Computed values

Formula, Symmetry, Case, Theory, Remark, Result
RuTi, Pm-3m, migration of the chlorine interstitial, PBEsol + harmonic transition-state theory on rescaled r2SCAN geometries and vibrations, "not checked against measurements; most of the impurity would be trapped at vacancies, so a measured diffusivity would be lower", log10 of the diffusivity in m²/s (100 °C) -22.6; log10 of the diffusivity in m²/s (400 °C) -15.4; log10 of the diffusivity in m²/s (800 °C) -12.0; activation energy of diffusion (Arrhenius slope at 400 °C) 1.21 eV; log10 of the diffusion prefactor D0 in m²/s (400 °C) -6.3
amorphous indium gallium zinc oxide with an atomic ratio of In:Ga:Zn = 3:1:1, -, "O atom (bonded to 2 In, 1 Ga and 1 Zn; 3.47 Å from the defect) at an O vacancy holding two H (charge +2; as one H on metal and a hydroxyl; the missing O was bonded to 4 In; nearest metals In at 2.1 Å, In at 2.5 Å, In at 2.6 Å, In at 3.1 Å and In at 3.7 Å)", LAK on r2SCAN geometries, such values missed their lab check; a learned potential made the glass, quadrupole coupling C_Q of ¹⁷O 2.27 MHz
transition state of the gas-phase ligand exchange WH2Cp2 + TiCl4 → WHCp2Cl + TiHCl3, -, singlet-state reaction, ωB97X-D3(BJ), -, Ti-H distance (forming bond) 1.63 Å; Ti-H Mayer bond order (forming bond) 0.75
ZrN(100) + 2.4 I/nm² (adsorbed on the bare surface), -, "reaction HI(g) → I(surface) + 1/2 H2(g), surface unit cell of 0.84 nm²", RPBE//r2SCAN+rVV10, not checked against measurements, mean reaction energy (from zero up to this coverage) -1.92 eV
"wurtzite ZnO(10-10) with a hydroxylated surface: terminal OH 3.0 nm⁻², bridging OH 3.0 nm⁻², H2O 3.0 nm⁻²", -, "reaction O-H* + AlMe2(OiPr) → O-AlMe(OiPr)* + CH4 (first ligand exchange), surface cell area 1.34 nm²", RPBE//r2SCAN+rVV10, not checked against measurements, "adsorption energy before reaction (negative if bound) -0.56 eV; reaction energy (from the separated reactants to the separated products) -1.10 eV; reaction energy (from the separated reactants to the separated products, at the best site found) -2.11 eV; reaction energy (from the separated reactants to the adsorbed products, before desorption) -0.90 eV; desorption energy of the gaseous product -0.21 eV"
layered hexagonal (held flat) BeO, -, stress-free, DFT-PBEsol, the same calculation in HSE06 missed its lab check, calculated band gap 6.0 eV
reaction IrCp(CO)2* → Ir(CO)2* + (Cp)* on Ir(100), -, -, rev-vdW-DF2, it probably has a faster way to split, Ir-C distance in the transition state (breaking bond) 3.46 Å; magnitude of the transition state's imaginary frequency (rigid slab) 31 cm-1; net Bader charge on the adsorbate in the transition state -0.33 e; zero-point correction to the forward barrier -0.01 eV
heavily doped InAs (F-43m) with 3.12% substitution of In by Pb ([Pb] = 5.6×10²⁰ cm⁻³), -, "ordered neutral dopants, r2SCAN+rVV10 lattice parameters of the pristine host, spin-orbit coupling neglected", LAK on r2SCAN geometries, not checked against measurements; its carriers are neither clearly free nor bound; the conduction band edge is ill-defined, shift on doping of the lowest level into which the conduction band edge splits (majority spin) -0.300 eV; spectral weight of the lowest level into which the conduction band edge splits (majority spin) 66 %; shift on doping of the second-lowest level into which the conduction band edge splits (majority spin) 0.346 eV; spectral weight of the second-lowest level into which the conduction band edge splits (majority spin) 31 %
alpha-quartz SiO2, P3_221, "Ge_Si–S_O, charge +1, spin 1/2, about C1 symmetry, nucleus: Si with 3 O at 1.58 to 1.59 Å and 1 S at 2.18 Å, 2.18 Å from the atom with the most spin", DD-PBE0 on HSE06 geometries, the isotropic part lacks core polarization, isotropic ²⁹Si hyperfine coupling a 21.0 MHz; axial ²⁹Si hyperfine coupling b (A∥ = a + 2b) 0.55 MHz
amorphous Ga-Zn-O with Ga:Zn = 5:1, -, "O atom (bonded to 3 Ga; 2.92 Å from the defect) at interstitial H (charge -1; as H on metal; nearest metals Ga at 1.5 Å, Zn at 2.1 Å, Ga at 2.5 Å, Ga at 2.8 Å and Ga at 2.9 Å)", DFT-r2SCAN, such values missed their lab check; a learned potential made the glass; usually not the lowest form at this charge, quadrupole coupling C_Q of ¹⁷O 5.10 MHz; field-gradient asymmetry η 0.50
Si(100)-(2×1):H with H–Si–Si–H dimers, -, "F atom (in F2S; bonded to S; one of 2 alike) of reacted SF4 (split into F2S (on Si) and 2 × F (on Si)), adsorbed at a surface density of 0.85 × 10¹⁴ per cm²", HSE06 ΔSCF on r2SCAN+rVV10 geometries, not checked against measurements; other products may be lower, "core-level F 1s binding-energy shift (relative to F bonded to S in gaseous SF4, a mean over 4 such atoms) -4.81 eV"
gas-phase ligand exchange MgCp2 + AlCl3 → MgCpCl + AlCpCl2, -, -, ωB97M-V//ωB97X-D3(BJ), not checked against measurements, reaction enthalpy at 298 K 5.0 kJ/mol; Gibbs energy of reaction at 100 °C and 1 bar -3.9 kJ/mol; Gibbs energy of reaction at 200 °C and 1 bar -6.3 kJ/mol; Gibbs energy of reaction at 300 °C and 1 bar -8.6 kJ/mol; Gibbs energy of reaction at 400 °C and 1 bar -11.0 kJ/mol
ZnTe, -, "Cl_Te–H_i, charge 0, C2v symmetry, local vibrational mode: the 4th highest of 4", DFT-r2SCAN, -, isotope shift of the harmonic wavenumber (³⁷Cl in place of ³⁵Cl at the defect's Cl) -4.4 cm-1
amorphous-phase In2O3, -, "O atom (neighbours In at 2.07 Å (which has 5 O), In at 2.14 Å (5 O), In at 2.16 Å (6 O)), quenched, defect-free, sample ID 7, 1 eV broadening applied, energy calibrant: measured ZnO peak", LAK with a full core hole on r2SCAN geometries, such values missed their lab check; a learned potential made the glass, onset of the O K-edge absorption (where the cross-section reaches 0.25 Mb) 531.27 eV; centroid of the O K-edge absorption (over 528 to 548 eV) 538.09 eV; peak energy of the O K-edge absorption (1st of 2 peaks) 533.1 eV; peak energy of the O K-edge absorption (2nd of 2 peaks) 543.1 eV
"zinc-blende ZnS(110), with one H2S for each top Zn, a third of them split into SH and H", -, "gain peak (mostly the antisymmetric deformation of CH3 bonded to Si; the higher in wavenumber of 2 such) in the infrared difference spectrum (after less before, reacting groups only, field normal to the surface, 20 cm-1 line width) of the step S-H* + SiMe3(NMe2) → S-SiMe3* + HNMe2, 1.2 nm² cell", r2SCAN+rVV10, not checked against measurements; the product may have lower forms, "infrared intensity gained (per cell, as that of one line of the same height) 3.7 km/mol"
TaAl3, I4/mmm, "D0_22 structure, biaxial tension in (001) with ε₁₁ = ε₂₂, σ₃₃ = 0 along the plane normal", DFT-PBEsol, -, mean in-plane true stress (at 12% biaxial strain) 21.2 GPa; mean in-plane true stress (at 13.2% biaxial strain) 21.6 GPa; mean in-plane true stress (at 14% biaxial strain) 21.4 GPa; mean in-plane true stress (at 15% biaxial strain) 20.7 GPa; mean in-plane true stress (at 16% biaxial strain) 19.9 GPa